Computed values

NpPd5Al2 [I4/mmm, No. 139]
functional: the free ion's multiplets
theoretical free-ion effective moment per f ion at room temperature: 2.9 μ_B